[r2SCAN meta-GGA] YZn3P3 [P63/mmc, no. 194], (0001) facet (remark: may be polar): surface energy = 0.74 J/m2
[r2SCAN meta-GGA] ordered Na0.5Li0.5Hf0.5Zr1.5N3 [P3112, no. 151], (2-1-13) facet: surface energy = 1.34 J/m2
[r2SCAN meta-GGA] LuFe2P2 [I4/mmm, no. 139], (116) facet, spin polarization neglected: work function = 3.83 eV
[r2SCAN+rVV10] LiMg2InTe4 [I-42m, no. 121]: calculated band gap = 2.25 eV
[LAK] Sr21Zn41Si3P40 [P1, no. 1]: volume = 21.2 Å³/atom
[r2SCAN meta-GGA] NiPSe [Pbcn]: density = 5.26 g/cm³, energy above competing phases = 28 meV/atom, cohesive energy = 3.87 eV/atom
[r2SCAN+rVV10] Cs2LiW2NSe6 [P-421m, no. 113]: volume = 33.4 Å³/atom
[r2SCAN meta-GGA] Mg2Zn7Sn2TeO16 [C2221, no. 20]: shear modulus = 65 GPa, Young's modulus = 172 GPa
[r2SCAN+rVV10] NaIn6Sb6 [R-3m, no. 166]: mean surface energy of the equilibrium shape = 0.39 J/m², share of the equilibrium shape on its main form of face = 51 %, flatness of the equilibrium shape = 1.73, elongation of the equilibrium shape = 1, formation energy of a 5 nm particle = -0.092 eV per atom
[r2SCAN meta-GGA] YB3O6 [P1]: energy of formation = -2.93 eV/atom
[r2SCAN meta-GGA] Y2Rh2Si [C2/c, no. 15], (111) facet: surface energy = 1.48 J/m2
[r2SCAN meta-GGA] Cu8Si [I4/mmm, no. 139]: volume = 11.5 Å³/atom
[r2SCAN+rVV10] α-Mg3Sb2: density = 4.05 g/cm³, cohesive energy = 2.69 eV/atom; vs measured: density 3.99 g/cm³
[DFT (PBEsol)] Ti30WMo6N39 [P-31m, no. 162]: bulk modulus = 294 GPa
[r2SCAN meta-GGA] Ca3Cr2O8 [R-3c]: largest atomic moment = 0.75 μB, magnetisation = 0.14 T, lead of parallel spins over the best other order = 2 meV per magnetic atom
[r2SCAN+D4] YBi4Te2 [R-3m]: energy of formation = -0.59 eV/atom